Task: estimate the MACE-MPA-0 (machine-learned potential) result for titanium tantalum gallium carbide (TiTaGaC) (P$\bar{3}$m1, No. 164) (-3% (0001) biaxial strain).
Answer: volume 13.6 Å³/atom

Task: estimate the BEEF-vdW result for intermetallic HfZrAl (P6$_{3}$/mmc, No. 194) (remark: without LO-TO splitting).
Answer: top optical phonon 296 cm-1

Q: What does r²SCAN+D3(BJ) give for TeAsBr (P6$_{3}$mc, No. 186)?
A: The volume is 28.7 Å³/atom.

Task: estimate the PBEsol result for ordered In$_{0.5}$Al$_{0.5}$P$_{0.75}$Sb$_{0.25}$ (R3m, No. 160) ((11$\bar{2}$0)-plane biaxial strain: +2%, cell clamped out of plane).
Answer: lowest optical phonon at the zone centre (negative if imaginary) 43.47 cm⁻¹

Task: estimate the PET-OMAD-S (machine-learned potential) result for GeSi$_{4}$C (Cm, No. 8).
Answer: volume 16.6 Å³/atom

Q: What does HISS give for fcc Ir (Fm-3m)?
A: The theoretical band gap is 0.00 eV.
As measured, it has a band gap of 0 eV (fcc, a metal, no gap).

Q: What does PET-MAD-S 1.6 (machine-learned potential) give for zirconium tantalum boride (ZrTaB$_{4}$) (Immm, No. 71)?
A: The lowest optical phonon at the zone centre (negative if imaginary) is 155.6 cm⁻¹.

Task: estimate the PBEsol result for In5AlN3P3 (P3m1) (+3.6% shear strain between [0001] and [1-100]) (remark: without LO-TO splitting).
Answer: top optical phonon 676 cm-1

Q: What does MACE-MPA-0 (machine-learned potential) give for PbSn$_{3}$Te$_{3}$Se (Amm2, No. 38)?
A: The volume is 32.3 Å³/atom.

Task: estimate the r²SCAN result for cesium potassium palladium hydride (CsKPdH$_{2}$) (I4mm, No. 107).
Answer: theoretical smallest direct gap 1.548 eV

Task: estimate the HSE06 result for intermetallic Au$_{2}$AgCu$_{2}$Sn (P$\bar{4}$m2, No. 115).
Answer: volume 19.6 Å³/atom

Task: estimate the HSE06 result for TlSbF$_{4}$ (C2, No. 5) (-2% (001) biaxial strain).
Answer: theoretical band gap 5.42 eV